Calculated properties

LAK on r²SCAN geometries run on amorphous InGaZnO4 with a low mass density of 5.24 g cm⁻³, In atom (bonded to 6 O; 3.82 Å from the defect) at an O vacancy (charge 0; the missing O was bonded to 2 In and 1 Zn; nearest metals In at 1.6 Å, In at 1.7 Å, Zn at 2.2 Å, Ga at 3.2 Å and Zn at 3.3 Å) (remark: such values missed their lab check, which had only other elements; a learned potential made the glass) finished: ¹¹⁵In quadrupole coupling C_Q (eQV_zz/h) = 89 MHz